When ordered Sn$_{0.0625}$Si$_{0.3125}$Ge$_{0.625}$ in No. 44 is calculated with DFT-LDA (remark: doubtful: it includes the strain energy of another functional's geometry), the energy of mixing from Sn3Ge5 and Si3Ge5 in the Amm2 structure is 18.20 meV/atom.
We ran DFT (PBEsol) on ordered Sn$_{0.25}$Si$_{0.125}$Ge$_{0.625}$ in No. 46 (remark: doubtful: it includes the strain energy of another functional's geometry) and found that its energy of mixing from Sn3Ge5 and Si3Ge5 in the Amm2 structure is 28.11 meV/atom.